First-principles data

| formula | space group | system | functional | remark | theoretical smallest direct gap [eV] | experiment |
|---|---|---|---|---|---|---|
| GeSi4 | Imma, No. 74 | - | HSE06 | - | 1.066 | - |
| B3N2P | I-4m2, No. 119 | at 5 GPa | LDA | - | 1.623 | - |
| BaCu2GeS3Se | P1 | +2% biaxial strain in the (100) plane, other dimensions held | vdW-DF-cx | - | 1.095 | - |
| Sc2S3 | R-3c, No. 167 | +1.6% (11-20) biaxial strain, out-of-plane dimension fixed | PBEsol | - | 1.627 | unstrained Sc2S3 (Fddd): band gap = 2.8 eV |
| Ga2S3 | Imm2 | - | B1WC | - | 2.659 | Ga2S3 (Cc): band gap = 3.2 eV |
| HgIn4As4S | R3m, No. 160 | - | r2SCAN | doubtful: the gap is so narrow that the bands may be crossed or inverted | 0.022 | - |
| Ba2InO3Cl | P4/nmm, No. 129 | - | LDA | - | 2.450 | - |
| tetragonal ZrO2 | - | +3% [100] uniaxial strain, lateral dimensions fixed | HSE06 | - | 5.591 | ZrO2 (tetragonal, P42/nmc): smallest direct gap = 5.87 eV (film, nanostructure, 5 nm layers in Al2O3 nanolaminate, Al2O3 absorption subtracted, optical transmission and reflection) |